Computed values

Task: estimate the HSE12s result for ruthenium at the iridium position (Ru_Ir) (site 1 of 3) in La2Ir4InGa3 (P-4m2) (x_Ru = 12.5%).
Answer: density of states within about 0.4 eV of the Fermi energy 0.382 states/eV per atom

Q: What does PBEsol give for mercury at the gallium position (Hg_Ga) in YPd8Ga4 (C2/m) (site fraction 1/8) (remark: doubtful: it relaxed to a cell whose proportions differ from the given one's by over 8%)?
A: The density of states within about 0.4 eV of the Fermi energy is 0.404 states/eV per atom.

Q: What does PBEsol+U give for LaTiGe3 (P63/mmc)?
A: The density of states within about 0.4 eV of the Fermi energy is 0.320 states/eV per atom.

Q: What does rev-vdW-DF2 give for a neutral zirconium antisite on the platinum site (Zr_Pt) (site 2 of 4) in ZrTi3Pt4Si4 (Pm) (24-site supercell)?
A: The density of states within about 0.4 eV of the Fermi energy is 0.539 states/eV per atom.

Q: What does r²SCAN+D3(BJ) give for Pt3ZrTeSe7 (P3m1)?
A: The density of states within about 0.4 eV of the Fermi energy is 0.213 states/eV per atom.

Task: estimate the r²SCAN+rVV10 result for arsenic at the germanium position (As_Ge) in V6AlGe (Pm-3) (site fraction 1/4).
Answer: density of states within about 0.4 eV of the Fermi energy 1.166 states/eV per atom, near-EF spin polarization -15.95 %, total spin moment ms of the cell 8.4 μB and largest single-site spin moment (m_max) 0.299 μB

Q: What does v2-sregTM give for MnRuBi4 (P2/m)?
A: The density of states within about 0.4 eV of the Fermi energy is 0.607 states/eV per atom, the near-EF spin polarization is -10.17 % and the largest single-site spin moment (m_max) is 3.552 μB.

Task: estimate the SOGGA result for TaFe (Pm-3m).
Answer: density of states within about 0.4 eV of the Fermi energy 0.821 states/eV per atom, near-EF spin polarization 56.82 % and largest single-site spin moment (m_max) 1.139 μB

Q: What does HSE06 give for BaIrSO (P21/m)?
A: The density of states within about 0.4 eV of the Fermi energy is 0.294 states/eV per atom.

Task: estimate the rVV10 result for Nb9Bi2S16 (Cm) (middle dopant pair).
Answer: density of states within about 0.4 eV of the Fermi energy 0.556 states/eV per atom and pairwise interaction energy ΔE_int (positive = repulsive) 0.177 eV

Q: What does MS2 give for Ti2PdPt (C2/m)?
A: The density of states within about 0.4 eV of the Fermi energy is 1.002 states/eV per atom.

Q: What does r²SCAN+SOC give for Ca2Pd6Ge3 (P31m)?
A: The density of states within about 0.4 eV of the Fermi energy is 0.445 states/eV per atom.

Q: What does HSE06 give for LaMn2BSi2 (P4/mmm)?
A: The density of states within about 0.4 eV of the Fermi energy is 0.229 states/eV per atom, the near-EF spin polarization is 44.31 % and the largest single-site spin moment (m_max) is 1.431 μB.

Q: What does BEEF-vdW give for a neutral Ge interstitial in LaYRh2Ge4 (C2/m) (32-atom cell)?
A: The density of states within about 0.4 eV of the Fermi energy is 0.367 states/eV per atom.

Q: What does PBEsol give for V substituting for Nb in Nb3In (Pm-3n) (1 in 24)?
A: The density of states within about 0.4 eV of the Fermi energy is 1.324 states/eV per atom.

Task: estimate the r2SCAN result for a neutral native strontium interstitial (Sr_i) in Sr2Cu4ZnSi3 (P-4m2) (30-site supercell).
Answer: density of states within about 0.4 eV of the Fermi energy 0.361 states/eV per atom

Task: estimate the TM result for silver at the nickel position (Ag_Ni) (site 3 of 5) in Ni12ZnSb3 (P4/mmm) (x_Ag = 4.17%).
Answer: density of states within about 0.4 eV of the Fermi energy 0.776 states/eV per atom

Task: estimate the HSE06 result for a neutral scandium antisite on the strontium site (Sc_Sr) (site 2 of 2) in Sr3ScTa2O9 (P-3m1) (30-site supercell).
Answer: density of states within about 0.4 eV of the Fermi energy 0.144 states/eV per atom

Q: What does PBEsol give for phosphorus at the carbon position (P_C) in Ti3AlC2 MAX phase (site fraction 1/16)?
A: The density of states within about 0.4 eV of the Fermi energy is 0.335 states/eV per atom.

Task: estimate the HSE06 result for titanium at the tantalum position (Ti_Ta) in TaNi5 (Cmmm) (site fraction 1/6).
Answer: density of states within about 0.4 eV of the Fermi energy 0.481 states/eV per atom

Task: estimate the PBEsol result for Ba2Zn4In3Sn (P-4m2).
Answer: density of states within about 0.4 eV of the Fermi energy 0.412 states/eV per atom

Q: What does r2SCAN give for aluminum at the tin position (Al_Sn) (next to 4 Ge) in SnGe (R-3m) (site fraction 1/16)?
A: The density of states within about 0.4 eV of the Fermi energy is 0.107 states/eV per atom.

Q: What does SCAN give for a neutral missing palladium atom (V_Pd) in CaPtPdGa2 (I-4m2) (25-site supercell)?
A: The density of states within about 0.4 eV of the Fermi energy is 0.419 states/eV per atom.

Task: estimate the LDA result for scandium at the lanthanum position (Sc_La) in La3TiBi5 (P63/mcm) (site fraction 1/12) (remark: doubtful).
Answer: density of states within about 0.4 eV of the Fermi energy 0.440 states/eV per atom